Calculated properties

At the rVV10 level, rhombohedral antimony telluride in R-3m shows a second-order elastic constant C33 of 42.5 GPa, a second-order elastic constant C44 of 25.0 GPa and a second-order elastic constant C66 of 26.3 GPa.
At the r2SCANh level, NbF5 in C2/m shows a formation energy from the elements of -3.4 eV/atom. When NbF5 (C2/m) is measured, the formation enthalpy is -1814 kJ/mol, or -3.133 eV/atom (MoF5 type).